Q: What does HSE06 hybrid DFT give for MoCu(110) surface (P4/mmm, no. 123) (7.2 Å film) (remark: doubtful: it includes the strain energy of another functional's geometry)?
A: The surface energy per unit area is 2.1 J m-2.

Q: What does HSE03 give for Ba<sub>2</sub>Ca<sub>3</sub>Ag<sub>2</sub>(110) surface (C2/m, no. 12) (8.4 Å film) (remark: doubtful: it includes the strain energy of another functional's geometry)?
A: The surface energy per unit area is 0.5 J m-2.

Task: estimate the r2SCAN+rVV10+SOC result for Cs<sub>2</sub>RbGaF<sub>6</sub>(110) surface (Fm-3m, no. 225) (9.7 Å film) (remark: doubtful: it includes the strain energy of another functional's geometry).
Answer: surface energy per unit area 0.5 J m-2

Task: estimate the r2SCAN meta-GGA result for La<sub>2</sub>ScTiO<sub>6</sub>(010) surface (P2<sub>1</sub>/c, no. 14) (5.7 Å film).
Answer: surface energy per unit area 1.2 J m-2

Task: estimate the HSE06 hybrid DFT result for Au<sub>3</sub>Cu<sub>7</sub>(100) surface (C2/m, no. 12) (19.9 Å film) (remark: doubtful: it includes the strain energy of another functional's geometry).
Answer: surface energy per unit area 1.3 J m-2

Task: estimate the r2SCAN meta-GGA result for Hf<sub>3</sub>AuGa<sub>3</sub>(100) surface (C2/m, no. 12) (9.6 Å film).
Answer: surface energy per unit area 1.8 J m-2

Task: estimate the DFT (PBEsol) result for TaMoAs<sub>2</sub>(10-10) surface (P-3m1, no. 164) (11.5 Å film).
Answer: surface energy per unit area 1.6 J m-2

Task: estimate the SevenNet-l3i5 (machine-learned potential) result for V<sub>2</sub>W(10-10) surface (P-3m1, no. 164) (14.7 Å film).
Answer: surface energy per unit area 3.0 J m-2

Q: What does PET-OMAD-S (machine-learned potential) give for LaPtAl(001) surface (Pnma, no. 62) (7.8 Å film)?
A: The surface energy per unit area is 1.3 J m-2.

Task: estimate the r2SCAN meta-GGA result for Ta<sub>4</sub>W<sub>3</sub>Mo<sub>4</sub>(110) surface (C2/m, no. 12) (13.3 Å film).
Answer: surface energy per unit area 3.2 J m-2

Task: estimate the MACE-MPA-0 (machine-learned potential) result for MnRhCoGa(110) surface (F-43m, no. 216) (6.2 Å film).
Answer: surface energy per unit area 1.8 J m-2

Q: What does TM give for ordered Cd<sub>0.2</sub>Hg<sub>0.8</sub>Se<sub>0.2</sub>Te<sub>0.8</sub>(010) surface (Imm2, no. 44) (4.6 Å film) (remark: doubtful: it includes the strain energy of another functional's geometry)?
A: The surface energy per unit area is 0.2 J m-2.

Task: estimate the DFT (PBEsol) result for Y<sub>6</sub>C<sub>2</sub>NTe<sub>3</sub>(010) surface (C2/m, no. 12) (11.3 Å film).
Answer: surface energy per unit area 1.3 J m-2

Q: What does r2SCAN meta-GGA give for the (100) surface of In4GaN5 (Imm2) (3.4 Å film)?
A: The surface energy per unit area is 1.3 J m-2.

Task: estimate the DFT-LDA result for Zr<sub>2</sub>N(10-10) surface (P-3m1, no. 164) (11.3 Å film) (remark: doubtful: it includes the strain energy of another functional's geometry).
Answer: surface energy per unit area 2.7 J m-2

Q: What does HSE06 hybrid DFT give for Mg<sub>4</sub>PdAu<sub>2</sub>(0001) surface (R-3m, no. 166) (21.9 Å film) (remark: doubtful: it includes the strain energy of another functional's geometry)?
A: The surface energy per unit area is 0.8 J m-2.

Q: What does OFR2 give for RbLiGeF<sub>6</sub>(11-20) surface (P312, no. 149) (10.4 Å film) (remark: doubtful: it includes the strain energy of another functional's geometry)?
A: The surface energy per unit area is 0.7 J m-2.

Task: estimate the r2SCAN+D3(BJ)+SOC result for CaPdAuAg(100) surface (I-4m2, no. 119) (8.3 Å film) (remark: doubtful: it includes the strain energy of another functional's geometry).
Answer: surface energy per unit area 1.3 J m-2

Q: What does HSE06 hybrid DFT give for Ca<sub>2</sub>MgO<sub>3</sub>(11-20) surface (P-3m1, no. 164) (4.9 Å film)?
A: The surface energy per unit area is 1.7 J m-2.

Q: What does AM05 give for TaCu(101) surface (P4/nmm, no. 129) (10.4 Å film) (remark: doubtful: it includes the strain energy of another functional's geometry)?
A: The surface energy per unit area is 2.8 J m-2.

Task: estimate the r2SCAN meta-GGA result for AuCoS<sub>2</sub>(10-10) surface (R-3m, no. 166) (4.8 Å film) (remark: doubtful).
Answer: surface energy per unit area 1.0 J m-2

Q: What does SevenNet-l3i5 (machine-learned potential) give for In<sub>2</sub>AsBi(110) surface (I-42d, no. 122) (6.9 Å film)?
A: The surface energy per unit area is 0.3 J m-2.

Q: What does vdW-DF give for TiTa<sub>2</sub>W<sub>2</sub>Mo<sub>4</sub>(100) surface (C2/m, no. 12) (19.2 Å film) (remark: doubtful: it includes the strain energy of another functional's geometry)?
A: The surface energy per unit area is 3.0 J m-2.

Q: What does MS-PBEl give for the (110) surface of V4Fe5Ga (P4/mmm) (6.0 Å film) (remark: doubtful: it includes the strain energy of another functional's geometry)?
A: The surface energy per unit area is 2.5 J m-2.

Q: What does sX-LDA give for Be<sub>2</sub>Zn<sub>3</sub>Se<sub>5</sub>(11-20) surface (R3m, no. 160) (3.8 Å film) (remark: doubtful: it includes the strain energy of another functional's geometry)?
A: The surface energy per unit area is 0.4 J m-2.

Task: estimate the DFT (PBEsol) result for the (110) surface of BaHfSe3 (Cmcm) (10.0 Å film).
Answer: surface energy per unit area 0.3 J m-2

Q: What does HSEsol give for the (100) surface of BaMg2PtAu (I4mm) (4.4 Å film) (remark: doubtful: it includes the strain energy of another functional's geometry)?
A: The surface energy per unit area is 0.8 J m-2.

Task: estimate the r2SCAN meta-GGA result for Cd<sub>5</sub>ZnSe<sub>6</sub>(10-10) surface (P31m, no. 157) (12.8 Å film).
Answer: surface energy per unit area 0.3 J m-2

Task: estimate the PBEsol+D3(BJ) result for the (110) face of AlAs (aluminium arsenide) (4.0 Å film) (remark: doubtful: it includes the strain energy of another functional's geometry).
Answer: surface energy per unit area 0.9 J m-2

Q: What does r2SCAN meta-GGA give for Pt<sub>2</sub>Si<sub>3</sub>(10-10) surface (P6<sub>3</sub>/mmc, no. 194) (13.5 Å film)?
A: The surface energy per unit area is 1.9 J m-2.

Q: What does r2SCAN meta-GGA give for Ba<sub>2</sub>TiS<sub>3</sub>Se(010) surface (Immm, no. 71) (7.3 Å film)?
A: The surface energy per unit area is 0.5 J m-2.

Task: estimate the DFT (PBEsol) result for Ba<sub>3</sub>Ag<sub>2</sub>Sn<sub>2</sub>(010) surface (C2/m, no. 12) (7.4 Å film).
Answer: surface energy per unit area 0.7 J m-2